H2 adsorbed on the (10-15) face of ruthenium with an existing adlayer of 2.4 EtCp/nm², supercell area of 1.69 nm²; r2SCAN+rVV10//rev-vdW-DF2 (remark: the same calculation in rev-vdW-DF2 missed its lab check on clean surfaces; it may split as it lands; the clean surface's cell may differ in width); ΔΔE_ads vs. clean surface (positive = weaker binding) 0.38 eV
Zn(C2H5)2 adsorbed on F-precovered Mo(110) with 10.7 F atoms per nm², supercell area of 1.12 nm²; RPBE//rev-vdW-DF2 (remark: the same calculation in rev-vdW-DF2 missed its lab check on clean surfaces; the layer rearranges into a higher form than its reference, and a lower one may exist; an adsorbed state may be short-lived; it may split as it lands; the layer has a lower arrangement that the search missed); ΔΔE_ads vs. clean surface (positive = weaker binding) 0.40 eV